{"compound": "Ba5Nb0.5Ta3.5O15", "space_group": "P-3m1", "system": "random-alloy phase", "method": "r2SCAN", "mean atomic volume [Å³ per atom]": 14}